Crystal	Space group	Case	Method	Result
antifluorite dirubidium oxide	-	(110) facet, 4.7 Å thin film	LDA	EA 0.5 eV
Ti5TaAl2C4	P-3m1	-	PBEsol+DMFT	maximum long-time d-shell magnetic moment in the paramagnetic phase 0.064 μB; maximum instantaneous local moment of a d shell 1.542 μB